DFT results

With MACE-MPA-0 (machine-learned potential), we obtain for PtGeSeTe in R3m (remark: without LO-TO splitting) a top zone-centre optical mode of 149 cm⁻¹.
With RPBE, we obtain for PtCo3SiS2 in R-3m (at 10 GPa) an electronic density of states near the Fermi level (within about 0.2 eV) of 0.851 states/eV per atom, a spin polarization around the Fermi energy of 13.84 % and a highest spin magnetic moment among all atomic sites of 0.506 μ_B.
With DFT (PBEsol), we obtain for InAl3P2As2 in R3m (at 2 GPa) a CBM effective mass of 0.33 m₀.
Calculations on ordered W0.25Mo0.75Se2 in P-6m2 with r²SCAN+D3(BJ) yield a computed E_g^dir of 1.459 eV.
With DFT (PBEsol), we obtain for aluminum orthotantalate in Cmc2_1 (on the lattice of ScTaO4) a computed band gap of 3.48 eV.
Calculations on In2Al3BN6 in Cm with DFT-LDA yield a computed band gap of 1.66 eV.
With DFT (PBE), we obtain for MnCdCu4Si2Se8 in Pm an atomic volume of 23.2 Å3/atom.
Calculations on PbAl2SnO6 in I-42m with DFT (r2SCAN) yield a formation energy per atom of -2.24 eV/atom.